DFT results

Q: What does r²SCAN give for SrScSi₄N₇ (P6₃mc)?
A: The heat of formation is -1.5 eV per atom.

Task: estimate the r²SCAN result for Ir₂Te₃ (R-3c).
Answer: heat of formation -0.3 eV per atom

Task: estimate the r²SCAN result for Zr₆Pb₂O (P4/mnc).
Answer: heat of formation -0.8 eV per atom

Task: estimate the r²SCAN result for Ta₂MnFeIr₂Zn₂ (P-4m2).
Answer: heat of formation -0.3 eV per atom